Simulation summary

r2SCAN meta-GGA predicts that SnSO4 (No. 14) has a B/G of 1.31, a longitudinal wave velocity of 2.88 km/s, a transverse elastic wave velocity vt of 1.77 km/s, a Debye sound velocity vD of 1.96 km/s, a T_Debye of 235 K and a κ_min of 0.58 W/m-K. r2SCAN meta-GGA gives the Y-Hf-Pt compound YHf2Pt2 (No. 139) (remark: metallic, and in good metals electrons carry most of the heat) a B/G of 3.02, a longitudinal wave velocity of 3.95 km/s, a transverse elastic wave velocity vt of 1.89 km/s, a Debye sound velocity vD of 2.13 km/s, a T_Debye of 225 K and a κ_min of 0.54 W/m-K.